anatase (titanium dioxide) by GFN1-xTB (tight binding) → total energy with respect to the Pbcn structure 108.7 meV per atom
AlTaO$_4$ (aluminum tantalate) (#65) by LAK (remark: doubtful: it includes the strain energy of another functional's geometry) → total energy with respect to the Pbcn structure 64.75 meV per atom
rutile GeO2 (P42/mnm) by MACE-MPA-0+D3(BJ) (machine-learned potential) → total energy with respect to the Pbcn structure -30.43 meV per atom
In$_2$O$_3$ (indium oxide) (#62) by RPBE (remark: doubtful: it includes the strain energy of another functional's geometry) → total energy with respect to the Pbcn structure 191.1 meV per atom
monoclinic zirconia (#14) by rigid-ion Morse (force field) → total energy with respect to the Pbcn structure 58.91 meV per atom
gamma-magnesium hydride, initial space group Pca2_1 by LDA (remark: doubtful: it includes the strain energy of another functional's geometry) → total energy with respect to the Pbcn structure 0.010 meV per atom